First-principles data

With PBEsol on HSE06 geometries, we obtain for interstitial H (charge -1; 2.7 Å into the GaN from the interface at the Ga face (0001) of GaN; nearest its centre are H at 0.0 Å, Ga at 1.8 Å and Ga at 1.9 Å) in a stack of Al2O3 on GaN(0001) (remark: atoms' shifts narrowly missed their lab check; one small model of the interface; the glass has partly ordered) a defect-induced initial-state Ga 2p core-level shift for one atom 1.8 Å from the defect center of -0.65 eV, a defect-induced initial-state Ga 2p core-level shift for one atom 1.9 Å from the defect center of -0.60 eV, a defect-induced initial-state Ga 2p core-level shift for one atom 2.0 Å from the defect center of -0.57 eV, a defect-induced initial-state N 1s binding-energy shift for one atom 2.3 Å from the defect center (lower-valued of 2 site types at that distance) of -0.58 eV, a defect-induced N 1s XPS binding energy shift in the initial-state approximation, averaged over the 2 atoms forming the higher-valued of 2 sets located 2.3 Å from the center of the defect of -0.52 eV and a defect-induced initial-state N 1s binding-energy shift for one atom 2.4 Å from the defect center (lower-valued of 2 site types at that distance) of -0.76 eV.